Calculated properties

formula	space group	case	method	remark	surface energy [J/m2]
tantalum tungsten nitride TaWN	P3m1, trigonal	(11-20) face, 6.1-Å-thick slab	TM	doubtful: it includes the strain energy of another functional's geometry	2.60
platinum bismuth telluride Pt3Bi4Te2	P31m, trigonal	(10-10) face, 6.1-Å-thick slab	DFT (PBEsol)	-	0.75
CrRh3 intermetallic	P-6m2, hexagonal	(11-20) face, 8.0-Å-thick slab	DFT (r2SCAN)	-	2.79
manganese cobalt boride MnCo3B2	Fmm2, orthorhombic	(110) face, 3.6-Å-thick slab	hybrid DFT (HSE06)	doubtful: it includes the strain energy of another functional's geometry	2.04
Sc5NO5	C2/m, monoclinic	(100) face, 9.4-Å-thick slab	hybrid DFT (HSE06)	doubtful: it includes the strain energy of another functional's geometry	2.46
VPd5Cu4 intermetallic	P4/mmm, tetragonal	(110) face, 8.5-Å-thick slab	hybrid DFT (HSE06)	doubtful: it includes the strain energy of another functional's geometry	1.34
Mo2CoNi2Si4	P-3m1	(10-10) surface, 9.8 Å film	DFT (r2SCAN)	-	1.65
Ba3In2Bi4 intermetallic	C2/m, monoclinic	(010) face, 9.8-Å-thick slab	optPBE-vdW	doubtful: it includes the strain energy of another functional's geometry	0.56
Sr2Pd	Pnma	(001) surface, 9.6 Å film	r²SCAN+SOC	doubtful: it includes the strain energy of another functional's geometry	0.38
Ir4CuAl5 intermetallic	P4/mmm, tetragonal	(110) face, 6.3-Å-thick slab	PET-MAD-S 1.6 (machine-learned potential)	-	2.05
Ga3In2As2Sb3	Imm2, orthorhombic	(100) face, 6.5-Å-thick slab	r²SCAN+D4+SOC	doubtful: it includes the strain energy of another functional's geometry	0.66
AgScTe2O8	Cmmm, orthorhombic	(010) face, 10.7-Å-thick slab	mBEEF	doubtful: it includes the strain energy of another functional's geometry	0.22